Calculated properties

r²SCAN+rVV10 run on Na₃ScBr₆ (P3̄1c) finished: elastic constant (C11) = 28.7 GPa, elastic constant (C12) = 16.0 GPa, elastic constant (C13) = 14.4 GPa, elastic constant (C33) = 31.7 GPa, elastic constant (C44) = 9.0 GPa, elastic constant (C15) = 0.6 GPa
r²SCAN+rVV10 run on cubic InAs (F4̄3m) finished: elastic constant (C11) = 84.5 GPa, elastic constant (C12) = 47.8 GPa, elastic constant (C44) = 38.5 GPa; vs measured: C11 83 GPa (cubic, single crystal, 298 K, adiabatic), C12 45.26 GPa (zinc blende, 300 K), C44 39.59 GPa (zincblende, 298 K, n-type, ultrasound)
r2SCAN meta-GGA run on MgIr₃(SO₄)₆ (R3) finished: elastic constant (C11) = 107 GPa, elastic constant (C12) = 35.4 GPa, elastic constant (C13) = 53.6 GPa, elastic constant (C33) = 109 GPa, elastic constant (C44) = 54.6 GPa, elastic constant (C14) = -7.4 GPa
r²SCAN+U run on Mn2VF8 (I-42m) (remark: elastically unstable) finished: elastic constant (C11) = 100 GPa, elastic constant (C12) = 163 GPa, elastic constant (C13) = 90.1 GPa, elastic constant (C33) = 185 GPa, elastic constant (C44) = 22.0 GPa, elastic constant (C66) = 67.8 GPa
r2SCAN meta-GGA run on BaCuF₆ (R3̄m) finished: elastic constant (C11) = 72.6 GPa, elastic constant (C12) = 60.4 GPa, elastic constant (C13) = 31.7 GPa, elastic constant (C33) = 84.6 GPa, elastic constant (C44) = 13.5 GPa, elastic constant (C14) = -9.5 GPa
r2SCAN meta-GGA run on Mn₂₄Co₅ (P1) finished: elastic constant (C11) = 140 GPa, elastic constant (C12) = 47.7 GPa, elastic constant (C13) = 55.2 GPa, elastic constant (C22) = 157 GPa, elastic constant (C23) = 43.2 GPa, elastic constant (C33) = 162 GPa
r2SCAN meta-GGA run on Zr₅Ge₂Bi₂ (Cmce) finished: elastic constant (C11) = 164 GPa, elastic constant (C12) = 80.5 GPa, elastic constant (C13) = 72.0 GPa, elastic constant (C22) = 193 GPa, elastic constant (C23) = 44.9 GPa, elastic constant (C33) = 191 GPa
r2SCAN meta-GGA run on ScMg5Pt6 (Cmmm) finished: elastic constant (C44) = 84.5 GPa, elastic constant (C55) = 82.1 GPa, elastic constant (C66) = 82.0 GPa